GeSbTe [Pnna, #52], two-dimensional structure, 2 layers by r2SCAN => effective mass of electrons 0.51 m_0
Sb8Te3 [C2/m, #12], S(Te) (6-fold site), 1 in 9 by LDA (remark: doubtful: it includes the strain energy of another functional's geometry) => ΔE_sub -0.3 eV
Nb2NiPt [C2/m, #12] by LDA (remark: doubtful: it includes the strain energy of another functional's geometry) => mixing energy relative to NbPt and NbNi in the Pmma structure 24.43 meV/atom
Co4Pt [I4/m] by PBEsol+SOC => calculated E_g 0.0 eV
Mo2Sn2SeS7 [Pm, #6] by r2SCAN+rVV10 => average distance between S and its 2 nearest neighbours 2.475 Å, average distance between Se and its 2 nearest neighbours 2.559 Å
HfNiGe [Pnma] by SOGGA (remark: doubtful: it includes the strain energy of another functional's geometry) => formation enthalpy -0.8 eV per atom
Sc3Si5 [P-62m, #189] by HSE06 => calculated E_g 0.0 eV
Mg2YSnN [P4/mmm, #123], neutral Sn(Mg), 30-atom cell by AM05 => DOS near E_F (about ±0.4 eV) 0.149 states/eV per atom
hcp nickel, Cu(Ni), 1 in 36 by PBEsol => ΔE_sub 0.2 eV
Ag3GaAl2 [Pmmn], (010) surface, 17.5 Å film by r2SCAN => nearest-neighbor distance averaged over all atoms 2.704 Å, vertical distance between the film's topmost and bottommost nuclei 15.86 Å, minimum nearest-neighbour distance 2.622 Å
Cr3W3Os2S8 [P1] by LDA => DOS near E_F (about ±0.4 eV) 0.491 states/eV per atom
KNaGdTaO5(100) slab [P4/nmm, #129], 11.3 Å film by PBEsol => ionisation energy 3.7 eV